First-principles data

At the r²SCAN level, Sc₂CuAu₃ [P4mm] shows a NN Cu–Au separation of 2.76 angstrom, a NN Sc–Au separation of 2.76 angstrom and a NN Sc–Cu separation of 2.82 angstrom.
At the r2SCAN+rVV10 level, BiSn₄Se₇ [Cm] shows a NN Sn–Se separation of 2.67 angstrom and a NN Bi–Se separation of 2.77 angstrom.